DFT results

monoclinic NiMo3Al2B4 [Cm] by SevenNet-l3i5 (machine-learned potential) → volume 10.8 Å³ per atom
monoclinic Ga5AlN2P4 [Cm], neutral N vacancy (V(N)) (site 1 of 2), 36-atom supercell by hybrid DFT (HSE06) → calculated widest gap near the Fermi level 0.639 eV, calculated gap between filled and empty levels 0.000 eV
trigonal SrPbTeO6 [P312], neutral O self-interstitial (O(i)), 27-site supercell, all Δμ = 0 relative to the elemental phases by DFT (PBEsol) → formation energy 1.21 eV
TiRu3P2 [Pmc21], (010) surface, 6.8 Å film by DFT (PBEsol) (remark: doubtful: the average over energy may be far from the value at the Fermi level itself, and can even change the other way) → density of states within about 0.2 eV of the Fermi level 0.777 states/eV per atom